First-principles data

Within HSEsol, barium digermanide (R-3m, #166) (at the lattice parameters of SrGe2) is found to have an electronic DOS in a window of about ±0.2 eV centered on the Fermi energy of 0.150 states/eV per atom and an average v_F of 4.132 10⁵ m/s.
ZnIrHfMg (F-43m, #216) was studied in DFT (r2SCAN), where its electronic DOS in a window of about ±0.2 eV centered on the Fermi energy equals 0.512 states/eV per atom, its average v_F equals 5.217 10⁵ m/s, its intraband plasma frequency ω_p (isotropic average) equals 4.829 eV and its ρ_0λ averaged over transport directions equals 11.44 10⁻¹⁶ Ω m².
SnGaAgSe4 (I-4, #82) was studied in DFT (r2SCAN) (remark: without LO-TO splitting), where its highest optical phonon frequency at Γ equals 245 cm⁻¹.
Within PET-OMat-S (machine-learned potential), ordered Ta0.5Nb2.5Ru (I4/mmm, #139) (remark: without LO-TO splitting) is found to have a highest optical phonon frequency at Γ of 236 cm⁻¹.
Within hybrid DFT (HSE06), GaB3AsBi3 (Cm, #8) is found to have a ΔE_mix vs. I-42m Ga4AsBi3 and I-42m B4AsBi3 of 98.55 meV/atom.
Within HSE12s, ordered Al0.5In0.5Sc (Pmmm, #47) is found to have a volume per atom of 21 Å³/atom.
Within MGGAC, Zn4CdS3Se2 (R3m, #160) is found to have a calculated direct band gap of 1.919 eV.
Cu2CdSiSe4 (I-42m) was studied in r2SCAN+D3(BJ)-ATM, where its hole effective mass (harmonic mean over directions) equals 0.342 m₀.